HSE06 gives the (101̄0) surface plane of Ti₅In (P6̄2m, hexagonal) (8.7 Å slab) a work function φ of 2.99 eV.
vdW-DF3-opt2 gives a (110) thin film of MgSc₃In₂ (thickness ≈ 8 Å) a work function φ of 4.14 eV.
r2SCAN+SOC gives the (101̄0) surface plane of TiPo (P6₃/mmc, hexagonal) (9.7 Å slab) a work function φ of 3.81 eV.
r2SCAN predicts that the (112̄0) surface plane of ScPt₄Al₃ (R3̄m, rhombohedral) (4.3 Å slab) has a work function φ of 4.37 eV.
LDA predicts that the (001) surface plane of rocksalt USb (9.1 Å slab) has a work function φ of 3.84 eV.
HSEsol+SOC gives the (100) surface plane of Ta₃WMo₂ (Cmmm, orthorhombic) (4.6 Å slab) a work function φ of 4.87 eV.
r2SCAN+D4+SOC predicts that the (100) surface plane of Ag₃Te (I4/mmm, tetragonal) (10.7 Å slab) has a work function φ of 4.28 eV.
TM gives the (100) surface plane of SrMgHfPt₂ (I4̄m2, tetragonal) (8.7 Å slab) a work function φ of 3.41 eV.
vdW-DF2 predicts that the (101̄0) surface plane of Sc₃Rh₂PdGa₃ (P6̄2m, hexagonal) (12.4 Å slab) has a work function φ of 4.18 eV.
r2SCAN gives the (101) surface plane of PdAuAl₄ (P4/mmm, tetragonal) (10.3 Å slab) a work function φ of 4.14 eV.
r2SCAN+SOC predicts that the (11-20) surface of Nb2VWC3 (R3m) (7.7 Å film) has a work function φ of 3.72 eV.
r2SCAN predicts that the (100) surface plane of YPt₂In (P2₁/m, monoclinic) (10.5 Å slab) has a work function φ of 3.57 eV.
OFR2 gives the (110) surface of ScAgZn2 (Fm-3m) (18.0 Å film) a work function φ of 3.90 eV.
PBEsol gives the (101̄1) surface plane of FePt₄ (R3̄m, rhombohedral) (4.7 Å slab) a work function φ of 5.58 eV.
r2SCAN gives the (110) surface plane of Y₄Ag₃Zn (P4/mmm, tetragonal) (12.6 Å slab) a work function φ of 3.38 eV.
r2SCAN gives the (010) surface plane of Ge₃Se₄ (C2/m, monoclinic) (3.7 Å slab) a work function φ of 4.96 eV.
HSE12s predicts that the (010) surface plane of La₃Mn₂N₅ (Immm, orthorhombic) (5.6 Å slab) (remark: not the ground state; doubtful: this k-mesh is coarse for a metal) has a work function φ of 3.16 eV.
LDA predicts that a (110) thin film of Ru₂Co₂NiSi₁₀ (film thickness ~9 Å, plane indexed on the ordered lattice, Ir replacing the outermost Co atoms) has a work function φ of 5.08 eV.
HSE06 gives the (100) surface plane of Au₂Ag₈In (C2/m, monoclinic) (14.2 Å slab) a work function φ of 4.41 eV.
MS1 gives a (0001) film of Rh2Pd3 (about 11 Å thick ({111} on the underlying cubic axes), with Ru for the outermost Rh) a work function φ of 5.30 eV.
HSE06 gives a (001) film of ScTiSi (about 7 Å thick (on the ordered crystal's own axes), with Zr for the outermost Sc) a work function φ of 3.20 eV.
r2SCAN+D3(BJ)-ATM gives a 2D slab of Nb₂AgF₁₂ a work function φ of 8.64 eV.
r2SCAN predicts that the (101) surface of Sr5O4 (I4/m) (8.8 Å film) has a work function φ of 2.79 eV.
r2SCAN gives the (101̄0) surface plane of Sc₂GeSe (R3̄m, rhombohedral) (4.4 Å slab) a work function φ of 3.66 eV.
HSE06 predicts that a (001) thin film of RhSb (thickness ~10 Å, As replacing the outermost Sb atoms) has a work function φ of 5.00 eV.
r2SCAN gives the (110) surface of Mg2Y3Ag (P4/mmm) (10.4 Å film) a work function φ of 3.61 eV.
PBEsol predicts that the (10-11) surface of Hf2S (P63/mmc) (5.6 Å film) has a work function φ of 4.13 eV.
HISS predicts that the (101) surface plane of TiNb₂Ru₃ (P4/mmm, tetragonal) (11.6 Å slab) has a work function φ of 4.09 eV.
PBEsol predicts that a (001) thin film of Y₄Ga₂N (film thickness ~15 Å, plane indexed on the ordered lattice, In replacing the outermost Y atoms) has a work function φ of 3.62 eV.
r2SCAN+rVV10 gives the (110) surface plane of Ba₂FeBiO₆ (Fm3̄m, cubic) (11.7 Å slab) (remark: not the ground state) a work function φ of 4.79 eV.
PBEsol gives the (0001) surface plane of Pt₂Te (P6₃/mmc, hexagonal) (8.7 Å slab) a work function φ of 5.16 eV.
r2SCAN gives the (010) surface of Sr2Pt2In (C2/c) (11.9 Å film) a work function φ of 3.01 eV.